We ran PBEsol on Ni3Ag [Pm-3m] and found that its average volume per atom is 11.9 Å^3/atom.
When Li3TaSe2Te2 [Cmm2] is calculated with MACE-MPA-0 (machine-learned potential), the average volume per atom is 33.8 Å^3/atom.
When CaRhAlSi2 [I-4m2] is calculated with MACE-MPA-0 (machine-learned potential), the average volume per atom is 17.0 Å^3/atom.
We ran r2SCAN on Ru4NiPdAl4 [Amm2] and found that its average volume per atom is 13.3 Å^3/atom.
When CuSnBi [F-43m] is calculated with r2SCAN, the average volume per atom is 24.3 Å^3/atom.
When Cd4SSeTe2 [Pmm2] is calculated with vdW-DF-C09, the average volume per atom is 24.3 Å^3/atom.
We ran SCAN on TaAl5 [Amm2] and found that its average volume per atom is 16.0 Å^3/atom.
We ran N12 on Heusler Co2MnGa (+2% equibiaxial strain in (111)) and found that its average volume per atom is 11.5 Å^3/atom.
When GdGa3O6 [C2/m] is calculated with HSE06, the average volume per atom is 12.5 Å^3/atom.
When NaLiSnF6 [P312] is calculated with r2SCAN, the average volume per atom is 12.0 Å^3/atom.
When Ti2Ag [I4/mmm] is calculated with PBEsol, the average volume per atom is 16.6 Å^3/atom.
When TlNaTeBr4Cl2 [C2] is calculated with PET-OMAD-S+D3(BJ) (machine-learned potential) (remark: doubtful: it relaxed to a cell whose proportions differ from the given one's by over 8%), the average volume per atom is 31.4 Å^3/atom.